Simulation summary

SnIr2LaGe (Cmme, no. 67) was studied in HSE06, where its density of states N(E) averaged over approximately E_F ± 0.4 eV equals 0.453 states/eV per atom.
Within HSE06, SrTa2O6 (strontium metatantalate) (P-31m, no. 162) is found to have a unit-cell edge length a of 5.309 Å, a lattice constant c of 5.336 Å, a D_calc of 6.953 g/cc, a mean distance to the closest neighbouring atom of 2.048 Å and a shortest nearest-neighbor distance of 1.983 Å.
Within vdW-DF-cx, SnCdZnGeAs4 (P1, no. 1) (remark: doubtful: it includes the strain energy of another functional's geometry) is found to have an alloy formation enthalpy from the P1 parent compounds ZnCdGe2As4 and ZnCdSn2As4 of 5.770 meV/atom.
ZnCu3Ca2 (P63/mmc, no. 194) was studied in SOGGA (remark: doubtful: it includes the strain energy of another functional's geometry), where its formation energy per atom equals -0.09 eV atom⁻¹.
Within SevenNet-l3i5 (machine-learned potential), Bi substituting for Ge (next to 1 Si and 3 Sn) in SnGe4Si (P3m1) (1 in 16) is found to have a substitution energy E_sub of 1.00 eV.
Within r2SCAN, LaAs2 (lanthanum diarsenide) (P21/c, no. 14) is found to have a shortest nearest-neighbor distance of 2.466 Å.
Within PET-MAD-S 1.6 (machine-learned potential), GaIn3As2Sb2 (C2/m, no. 12) is found to have a lowest ω_opt(Γ) (< 0 if imaginary) of -49.75 cm⁻¹.
Within HSE06, CuTiB(001) surface (Cmcm, no. 63) (slab thickness = 7.5 Å) is found to have a calculated band gap E_g of 0.00 eV.
A neutral Te-on-Pb antisite (site 1 of 5) in Pb5CdSe3Te3 (Pmm2) (24-atom cell) was studied in HSE06 (remark: doubtful: the moment doesn't fit the electron count, so bands are partly filled on this k-mesh), where its calculated HOMO-LUMO energy gap ΔE_HL equals 0.000 eV, its total spin magnetic moment of the cell equals 1 Bohr magnetons and its maximum local spin moment equals 0.304 Bohr magnetons.
SnK2Br4(110) surface (C2/m, no. 12) (slab thickness = 8.1 Å) was studied in r2SCAN+D3(BJ)-ATM, where its electron affinity (EA) equals 2.72 eV.
Within LDA, the (10-10) surface of SnBr2 (P63/m) (14.3 Å film) is found to have an electron affinity (EA) of 4.14 eV.
Within PBEsol, a niobium atom occupying a tungsten lattice site (site 2 of 4) in Ni3W4 (P1, no. 1) (1 in every 16 substituted) is found to have a unit-cell edge length a of 2.647 Å, a unit-cell parameter b of 5.981 Å, a lattice constant c of 6.632 Å, an average bond length at the dopant site (12 nearest neighbors) of 2.708 Å and a ΔV/V (per-atom volumes) of 0.415 %.